Rb3CoH6 [Fm-3m] was studied in PET-OMat-S (machine-learned potential), where its longitudinal sound velocity vl (polycrystalline) equals 3.432 km/s, its polycrystalline transverse sound velocity equals 1.992 km/s and its Debye temperature (elastic) equals 262.4 K. Within rVV10, Mo2Se3Te [P-1] (ordering with P-1 symmetry, 46% of pairs unlike) is found to have a longitudinal sound velocity vl (polycrystalline) of 3.315 km/s, a polycrystalline transverse sound velocity of 1.749 km/s and a Debye temperature (elastic) of 204.6 K. NiZn7 [Fm-3m] was studied in SevenNet-0 (machine-learned potential), where its longitudinal sound velocity vl (polycrystalline) equals 3.811 km/s, its polycrystalline transverse sound velocity equals 1.097 km/s and its Debye temperature (elastic) equals 154.9 K. Within PET-OMat-S (machine-learned potential), NiLiAs [F-43m] is found to have a longitudinal sound velocity vl (polycrystalline) of 4.768 km/s, a polycrystalline transverse sound velocity of 2.389 km/s and a Debye temperature (elastic) of 328.8 K.